First-principles data

crystal, space group, theory, E_form [eV atom⁻¹], observed
Cu2CdIn2Se5, C2221, r²SCAN, -0.59, -
Ni8SiP2, P-3, r²SCAN, -0.46, -
ferroelectric LiNbO3, R3c, r²SCAN, -2.80, "formation enthalpy -1365.2 kJ/mol (hexagonal, 298 K)"
Sr3In2Ge, Pnma, r²SCAN, -0.42, -